Calculated properties

## AuPdZr4 (P4/mmm, #123)
PBEsol results
V/N: 20.0 Å^3/atom

## AuCsC2(110) surface (P4/mmm, #123), 6.7 Å film
HSE06+BSE results
exciton binding energy (lowest direct state): 1.411 eV
energy of the lowest optically active exciton: 1.705 eV

## AuTaHf(100) surface (P4/nmm, #129), 10.3 Å film
mBEEF results
near-Fermi-level density of states (DOS, window half-width ≈ 0.2 eV): 0.833 states/eV per atom

## Fe11CoNi4 (C2/m)
LDA results
near-Fermi-level density of states (DOS, window half-width ≈ 0.4 eV): 0.904 states/eV per atom
spin polarisation near the Fermi level: -57.49 %
max. atomic spin moment m_s: 2.701 μB

## ZrGe2O6 (P-31m, #162)
LDA results
remark: doubtful: it includes the strain energy of another functional's geometry
E_f: -2.63 eV atom⁻¹

## AuKSeS (I4/m, #87)
MACE-MPA-0 (machine-learned potential) results
V/N: 28.6 Å^3/atom

## NbTi2C, thin (100)-oriented layer, about 10 Å thick (on the ordered crystal's own axes), with Hf for the outermost Ti
HSE12s results
near-Fermi-level density of states (DOS, window half-width ≈ 0.2 eV): 0.704 states/eV per atom

## Zn2CdS2Se(10-10) surface (P63mc, #186), 3.4 Å film
HSE06 results
E_vac − E_CBM: 3.10 eV

## CuBaBSe3(001) surface (C2/m, #12), 14.1 Å film
HSE06 results
mean nearest-neighbour distance: 2.229 Å
geometric slab thickness excluding atomic radii: 11.95 Å
minimum interatomic distance: 1.925 Å

## Ge3Te4 (C2/m)
r2SCAN results
E_f: 0.02 eV atom⁻¹

## Ni7Au2 (P-31m), neutral Ni-on-Au antisite, 27-atom cell
r2SCAN results
near-Fermi-level density of states (DOS, window half-width ≈ 0.4 eV): 1.167 states/eV per atom
spin polarisation near the Fermi level: -72.11 %
total magnetic moment per cell: 16.94 μB
max. atomic spin moment m_s: 0.862 μB

## SnGe3 (C2/m), neutral Sn vacancy (next to 4 Ge), 32-atom cell, Sn-rich
OFR2 results
remark: doubtful: it includes the strain energy of another functional's geometry
defect formation enthalpy ΔH_f: 2.74 eV

## ordered Ga0.625Al0.375Se0.5S0.5 (P3m1, #156), neutral sulfur vacancy defect (Vac_S) (site 2 of 4), 48-atom cell
GW (G0W0 from r2SCAN) results
calculated largest E_g near the Fermi energy: 1.488 eV
calculated HOMO-LUMO gap: 1.488 eV

## NbTi3O8 (Pmm2)
r2SCAN+SOC results
near-Fermi-level density of states (DOS, window half-width ≈ 0.4 eV): 0.477 states/eV per atom

## ordered Hf0.5Ti4.5Ge3 (P312, #149), arsenic dopant on a germanium site (As_Ge), 1 in 12
PBEsol results
near-Fermi-level density of states (DOS, window half-width ≈ 0.4 eV): 0.763 states/eV per atom

## Mg2SrAs2 (P-3m1, #164)
PET-OMAD-S (machine-learned potential) results
V/N: 24.5 Å^3/atom

## Ga3PAs2 (P3m1, #156), neutral arsenic vacancy defect (Vac_As) (site 1 of 4), 36-atom cell, from the pure elements
PBEsol results
remark: doubtful
defect formation enthalpy ΔH_f: 3.08 eV

## MoTa(100) surface (C2/m, #12), 15.9 Å film
r2SCAN results
mean nearest-neighbour distance: 2.702 Å
geometric slab thickness excluding atomic radii: 14.43 Å
minimum interatomic distance: 2.613 Å

## ordered W0.75Mo0.25Se1.5Te0.5 (Imm2, #44), neutral selenium vacancy defect (Vac_Se) (next to 3 W), 24-atom cell, from the pure elements
rVV10 results
defect formation enthalpy ΔH_f: 2.83 eV

## NiIr7 (Fm-3m, #225), zinc dopant on a nickel site (Zn_Ni), 1 in 4
PBEsol results
lattice parameter a: 7.613 Å
average bond length at the dopant site (12 nearest neighbors): 2.717 Å
volume change per atom: 0.449 %

## Al3Ni5 (Cmmm, #65), arsenic dopant on an aluminum site (As_Al) (next to 4 Al and 8 Ni), 1 in 12
HSE06 results
near-Fermi-level density of states (DOS, window half-width ≈ 0.4 eV): 0.350 states/eV per atom

## LaTiMnB2 (F222)
PBEsol results
near-Fermi-level density of states (DOS, window half-width ≈ 0.4 eV): 0.922 states/eV per atom
spin polarisation near the Fermi level: -2.58 %
max. atomic spin moment m_s: 1.244 μB
mixing energy relative to LaMn2B2 and LaTi2B2 in the I4/mmm structure: 56.44 meV per atom

## SrAsP2 (P-1, #2)
RPA@r2SCAN results
E_f: -0.71 eV atom⁻¹

## Cu5Sb (C2/m)
SevenNet-0 (machine-learned potential) results
remark: without LO-TO splitting
top zone-centre optical mode: 204 cm-1